First-principles data

According to RPBE//r²SCAN+rVV10, the removal of one surface atom as AlCl3(g) on AlN(10-10), with one NH2 on each top Al and one H on each top N, after replacing 4.3 NH2 per nm² by Cl (0.93 nm² surface cell) (remark: not checked against measurements; an upper bound) has a removal energy at the easiest site found, with any ligands taken from the surface of 5.99 eV.

At the HISS level, a-In-Zn-O (In:Zn = 1:3) containing an O_i defect (at the position where it settles into a peroxide moiety at charge 0, one O threefold coordinated by Zn at 1.98, 2.04 and 2.42 Å, the other twofold at 1.98 and 2.04 Å) (remark: a learned potential made the glass; not checked against measurements, and a related check on crystals missed; a single hole may be bound too weakly; one site in one model) shows a (0/-) CTL below the CBM of -0.31 eV, a (-/2-) CTL below the CBM of 1.83 eV, an acceptor ionization energy (0/-) of 3.26 eV and a (-/2-) CTL above the VBM of 1.11 eV.

At the CCSD(T)//ωB97X-D3(BJ) level, ion-pair production in the gas phase (e + PtO(OH) → Pt(OH)⁺ + O⁻ + e) (remark: not checked against measurements; some of this molecule's thresholds have a large triples correction; spin-contaminated) shows an E_th (thermochemical, 0 K) of 12.37 eV.

At the scalar-relativistic CCSD(T) level, an isolated neutral V–Kr atom pair (lowest state identified, spin-unrestricted SCF) (remark: unlike r2SCAN's) shows a N↑ − N↓ at 1.4 Å separation of 3, a N↑ − N↓ at 1.6 Å separation of 3, a N↑ − N↓ at 1.8 Å separation of 3, a N↑ − N↓ at 2 Å separation of 3, a N↑ − N↓ at 2.2 Å separation of 3 and a N↑ − N↓ at 2.4 Å separation of 3.

According to RPBE//rev-vdW-DF2, MoP2 (Cmc21) (remark: not checked against measurements) has a heat of formation at 298 K from solid molybdenum and black phosphorus, with harmonic phonons of -0.517 eV/atom.

According to r2SCAN, an O atom (bonded to 1 In and 2 Ga; 3.36 Å from the defect) at interstitial H (charge +1; as a hydroxyl; nearest metals Ga at 2.5 Å, Ga at 2.6 Å, In at 2.7 Å, Ga at 2.7 Å and In at 2.9 Å) in In-Ga-O in the amorphous phase (In:Ga at. ratio 1:2) (remark: not checked against measurements; a learned potential made the glass; includes a lasting rearrangement of the glass; without the cell's charged background, about 0.2 eV higher per unit of positive charge; with the core hole its sign may differ) has an initial-state oxygen 1s core-electron binding energy minus its mean value in the film without defects of 0.51 eV and a change in the atom's initial-state O 1s binding energy on introducing the defect of 0.04 eV.

At the RPBE on rescaled rev-vdW-DF2 geometries level, As in place of one Si atom in the top plane of the Si-terminated hexagonal MoSi2(10-11) surface (remark: the same calculation in rev-vdW-DF2 missed its lab check on pure metals) shows a ΔE_sub (As from AsH3(g) − 3/2 H2(g), Si to Si(s)) of -1.07 eV and an impurity segregation energy, E(this site) − E(same site type 4.5 Å deep) of -1.67 eV.

At the CCSD(T)-corrected RPA+rSE//r²SCAN+rVV10 level, HF/a-SiO2 (2.1 OSiMe3 nm⁻², 2.1 OH nm⁻²) (molecular adsorption, coverage 0.69 nm⁻²) (remark: not checked against measurements; distant slab atoms move, so it may depend on the cell's size; one small patch, and a learned potential made the glass; the surface is metastable, as it has a lower form) shows an energy of adsorption, negative when adsorption is favorable of -0.50 eV.